Computed values

When a substitutional Ag impurity at the Ru site in HfRuCo2B (space group P2/m, No. 10) (1 in 6) is calculated with vdW-DF2 (remark: doubtful: it includes the strain energy of another functional's geometry), the substitution energy E_sub is 2.50 eV.
We ran r²SCAN-L on Ru2RhAl3 (space group P4/mmm, No. 123) and found that its computed band gap is 0.00 eV.
When a substitutional Pt impurity at the Co site (site 2 of 2) in Co2NiCuAl4 (space group Pmm2, No. 25) (1 in 8) is calculated with HSE06 hybrid DFT, the average DOS within approximately ±0.4 eV of the Fermi level is 0.216 states/eV per atom.
We ran BEEF-vdW on ordered Ba0.25Sr0.75S (space group P4/mmm, No. 123) (remark: doubtful: it includes the strain energy of another functional's geometry) and found that its E_form is -2.27 eV/atom.